Calculated properties

We ran r2SCAN with the RPA's correction on a neutral Cu vacancy in chalcopyrite CuAlSe2 [I-42d] and found that its Cu vacancy formation energy with RPA correction is 0.68 eV.
We ran r2SCAN with the RPA's correction on a neutral missing Cu atom in Cu₂HgSiSe₃S [#8] and found that its Cu vacancy formation energy with RPA correction is 0.62 eV.